{"compound": "Sn2RbCsBr6", "space_group": "R32, No. 155", "method": "DFT-r2SCAN", "remark": "doubtful: the cell and its end members may not have kept one structure", "enthalpy of mixing ΔH_mix from the R-3c end members CsSnBr3 and RbSnBr3 [meV/atom]": 1.608}